With a mean-field microkinetic model on RPBE//rev-vdW-DF2 (worse than guessing on published processes), we obtain for thermal ALD of TiSi2 on Si/Ti-terminated C54-TiSi2(131) (axes a < b < c) from Ti(N(CH3)2)3Cp, then SiH3CH3 (doses: 10 Pa for 2 s then 100 Pa for 10 s, with 5 s purges) (remark: this model missed its lab check; the precursor already loosens a ligand as it lands; the model has no sink for the precursor's carbon, so any that stays limits growth; saturation is unsure, as dense layers rebuild the surface; no growth of TiSi2, with solid SiC favoured; that may be false, as this functional puts deposition too far uphill) a net Si gain per ALD cycle at a substrate temperature of 400 °C of 0.00 atoms/nm² and a net Ti gain per ALD cycle at a substrate temperature of 400 °C of 0.00 atoms/nm².